crystal & space group & system & functional & result & measured \\
\hline
Ge7SbTe6 & R-3 & - & r2SCAN+rVV10 & exfoliation energy normalised by in-plane area 40.1 meV Å⁻²; exfoliation energy E$_{exf}$ (dispersion term omitted) 25.6 meV Å⁻² & - \\
Sr$_{2}$NiNbO$_{6}$ & #87 & - & r2SCAN+U & cell volume per atom 12 Å³/atom & - \\
Sr$_{5}$Bi$_{2}$Te$_{2}$ & #63 & neutral Te vacancy defect, Te-rich & r2SCAN+rVV10 & formation enthalpy 4.4 eV & - \\
RaPbO$_{3}$ & #221 & - & r2SCAN+rVV10 & density 9.92 g/cm^3; cohesive energy of the solid 4.59 eV atom⁻¹; electronic DOS g(E$_{F}$) 0.108 per eV per atom & - \\
Ag$_{7}$In$_{24}$GeBAs$_{16}$Se$_{15}$ & #8 & - & HSEsol & net magnetization 0.0 μB/atom & - \\
Ce$_{6}$SiO$_{12}$ & #148 & - & r²SCAN & enthalpy of formation -3.5 eV atom⁻¹ & - \\
BaCaCuH$_{5}$ & #40 & - & r2SCAN+rVV10 & density 3.79 g/cm^3; decomposition energy (negative if stable) 40 meV atom⁻¹; cohesive energy of the solid 3.03 eV atom⁻¹ & - \\
Si$_{15}$As$_{16}$P$_{2}$S$_{15}$ & #1 & - & rev-vdW-DF2 & calculated band gap 0.2 eV & - \\
LiAsO$_{3}$ & #161 & - & HSE & calculated minimum vertical gap between the valence and conduction bands 3.63 eV; density 5.13 g/cm^3; decomposition energy (negative if stable) 161 meV atom⁻¹ & LiAsO3 (C2/c): density = 3.66 g/cm³ (single crystal, pycnometry) \\
Ta$_{3}$Au$_{2}$C$_{2}$ & #164 & - & r²SCAN & density 16.10 g/cm^3; decomposition energy (negative if stable) 28 meV atom⁻¹; cohesive energy of the solid 7.00 eV atom⁻¹; electronic DOS g(E$_{F}$) 0.54 per eV per atom & - \\
AuGe$_{7}$V$_{16}$O$_{48}$ & #1 & - & r2SCAN+U & cell volume per atom 10 Å³/atom & - \\
NiPt$_{2}$ & #164 & - & r2SCAN+rVV10 & maximum local magnetic moment 1.16 μ_B; saturation magnetisation μ_0M_s 0.00 T; magnitude of the spin polarization at the Fermi level 0.00 %; ferromagnetic stabilization energy relative to the lowest competing magnetic order -44 meV per magnetic atom & - \\